Calculated properties

In6N2P2SbAs in P1 by HSE06 hybrid DFT -> density of states N(E) averaged over approximately EF ± 0.4 eV 0.036 states/eV per atom
PtPdBa8P2 in C2/m by HSE06 hybrid DFT -> density of states N(E) averaged over approximately EF ± 0.4 eV 0.567 states/eV per atom, GH 5.07 GPa, aggregate Young's modulus Y (VRH) 13.54 GPa, max. Γ phonon freq. (computed cell) 209.9 cm^-1, Hill-averaged Poisson ratio 0.335, polycrystalline longitudinal elastic wave velocity vl 2.228 km s⁻¹